Formula & System & Functional & Remark & Reaction energy (electronic) [eV] & Gibbs free energy change at 200 °C for gaseous reactants and products each at 1 bar [eV] & Gibbs free energy change at 300 °C for gaseous reactants and products each at 1 bar [eV] & Gibbs free energy change at 400 °C for gaseous reactants and products each at 1 bar [eV] \\
\hline
WO2Cl2(g) + H2(g) → W(s) + O2(g) + 2 HCl(g) & - & r2SCAN+rVV10//rev-vdW-DF2 & this method missed its lab check, putting depositions too far uphill & 5.52 & 4.87 & 4.74 & 4.61 \\
reaction 2 MoOCl4(g) + 3 SiH4(g) → Mo(s) + MoO2Cl2(g) + 3 SiCl2(g) + 6 H2(g) & - & optB88-vdW//rev-vdW-DF2 & this method missed its lab check, putting depositions too far uphill & 0.71 & -2.83 & -3.50 & -4.17 \\
reaction 1/2 [CoCl2]2(g) + 5/2 SiH4(g) → CoSi2(s) + 1/2 SiCl4(g) + 5 H2(g) & - & optB88-vdW//rev-vdW-DF2 & this method missed its lab check, putting depositions too far uphill & -3.64 & -4.69 & -4.89 & -5.09 \\
reaction CoH(PF3)4(g) + 1/2 H2O2(g) → Co(s) + 4 PF3(g) + H2O(g) & - & r2SCAN+rVV10//rev-vdW-DF2 & this method missed its lab check, putting depositions too far uphill & 1.03 & -1.86 & -2.42 & -2.96 \\
reaction Ni(EtCp)2(g) + 5 CH3CH(CH3)OH(g) → Ni(s) + 5 CH3C(CH3)O(g) + 7 C2H4(g) & - & rev-vdW-DF2 & this method missed its lab check, putting depositions too far uphill & 5.03 & -0.75 & -1.80 & -2.85 \\
the reaction Sc(Me-amd)3(g) + 1/3 Si3H8(g) → ScSi(s) + 3 C2H4(g) + 6 HCN(g) + 35/6 H2(g) & Me-amd: N,N'-dimethylacetamidinate & RPBE//rev-vdW-DF2 & this method missed its lab check, putting depositions too far uphill & 11.87 & 1.11 & -0.78 & -2.67 \\
reaction Zr(CH3O)(MeCp)2(CH3)(g) + 3 SiH2I2(g) → ZrSi2(s) + MeCpH(g) + cyclo[C(CH2)CHCHCHCH](g) + SiI4(g) + 1/2 C2H4(g) + HCHO(g) + 3 H2(g) + 2 HI(g) & MeCpH: 1-methylcyclopentadiene & RPBE//rev-vdW-DF2 & this method missed its lab check, putting depositions too far uphill & 5.05 & 1.24 & 0.56 & -0.12 \\
reaction Ir(CH2CHCH2)(CO)3(g) + 7/2 H2(g) → Ir(s) + 3 CO(g) + 3 CH4(g) & - & rev-vdW-DF2 & this method missed its lab check, putting depositions too far uphill & -1.45 & -2.26 & -2.50 & -2.72 \\
reaction TiF4(g) + 7/2 SiHCl3(g) + 4 H2(g) → TiSi2(s) + SiHF3(g) + 1/2 SiF2(g) + 21/2 HCl(g) & - & rev-vdW-DF2 & this method missed its lab check, putting depositions too far uphill & 7.63 & 5.25 & 4.76 & 4.27 \\
reaction Rh(hfac)(CO)2(g) + 7/4 O3(g) → Rh(s) + 5/4 CF4(g) + 23/4 CO(g) + 7/4 O2(g) + HF(g) & hfac: hexafluoroacetylacetonate & RPBE//rev-vdW-DF2 & this method missed its lab check, putting depositions too far uphill & -2.91 & -8.46 & -9.52 & -10.57 \\
the reaction Mo(CO)6(g) + 6 SiH2I2(g) → MoSi2(s) + 4 SiHI3(g) + 6 CO(g) + 4 H2(g) & - & RPBE//rev-vdW-DF2 & this method missed its lab check, putting depositions too far uphill & 3.28 & -1.23 & -2.08 & -2.93 \\
the reaction 1/3 [CuI]3(g) + SiH(CH3)3(g) → Cu(s) + SiI(CH3)3(g) + 1/2 H2(g) & - & optB88-vdW//rev-vdW-DF2 & this method missed its lab check, putting depositions too far uphill & -0.74 & -0.73 & -0.72 & -0.72 \\